Simulation summary

| Crystal | Space group | Method | Result |
|---|---|---|---|
| La2YMg3 | #123 | r²SCAN | interband ε_2 averaged over 800–2500 nm 34 |
| C5H11NO5S | #2 | r²SCAN+rVV10 | bulk/shear modulus ratio 3.04; longitudinal wave speed c_L 3.63 km s⁻¹; shear wave velocity 1.74 km s⁻¹; mean acoustic wave velocity 1.96 km s⁻¹; Debye temperature θ_D 286 K; minimum lattice contribution to the thermal conductivity 0.96 W/(m·K) |
| CmSI | R-3m | r²SCAN+rVV10 | volume 33 Å^3/atom |
| Th4OsRhTe2 | #10 | r²SCAN+rVV10 | resistivity–mean free path product along the worst axis 72.3 ×10⁻¹⁶ Ω m² |